Calculated properties

hexagonal Na3Sb (P63/mmc), (0001) surface, 9.5 Å film | DFT (PBE) | electron affinity: 2.30 eV; vs lab value: Na3Sb (hexagonal, P63/mmc): electron affinity = 2.5 eV (n-type)
L-SbOF (Pnma), neutral H interstitial, 24-atom cell, from the pure elements | PBE+D3(BJ) (remark: doubtful) | formation enthalpy: 1.35 eV
Al2NP (11-20) surface (P3m1), t_film = 5.2 Å | HSEsol | calculated band gap E_g: 2.23 eV
AlBN2 (010) surface (Pmc21), t_film = 15.0 Å | DFT (PBEsol) | calculated band gap E_g: 2.08 eV
Co3Ir2 (001) surface (Immm), t_film = 6.5 Å | DFT-LDA | total magnetic moment per atom: 1.14 μB/atom
AgLa3SiS7 (P63) | SCAN | E_form: -1.88 eV/atom
phi-In2Ag (101) surface (I4/mcm), t_film = 11.1 Å | PW91 | vacuum work function: 3.82 eV
SnInLa4Ge4 (P4/m), neutral vacant Ge site, 30-atom supercell, referenced to the pure elements | optB88-vdW (remark: doubtful: it includes the strain energy of another functional's geometry) | formation enthalpy: 1.30 eV
InGaSSe (Pm) | MACE-MPA-0+D3(BJ) (machine-learned potential) | average volume per atom: 26.0 Å³ per atom
carbon, substitutional N in a sheet, +1.5% in-plane biaxial strain, 3.12% N doping | DFT (PBE) | vacuum work function: 3.60 eV
Pb4Pt (001) surface (Ccce), t_film = 6.7 Å | MACE-MPA-0 (machine-learned potential) | E_surf: 0.43 J m-2
GeSi2 (P3m1), As substituting for Si (next to 4 Si), 1 in 16 | r2SCAN meta-GGA | substitution energy E_sub: 0.55 eV
Sb3GaS4Te2, free-standing 2D crystal | r2SCAN+D3(BJ) (remark: doubtful) | electron affinity: 4.31 eV
CsZnBAs2O8 (P-1) | DFT (PBE) | calculated band gap E_g: 3.79 eV
Si3CGe2 (Cm), B on the C site (site 2 of 2), 16.7% B doping | DFT-LDA | average DOS within approximately ±0.4 eV of the Fermi level: 0.116 states/eV per atom
ordered In0.5Ga0.5Sb (11-20) surface (P3m1), t_film = 6.7 Å | PET-OMAD-S (machine-learned potential) | E_surf: 0.41 J m-2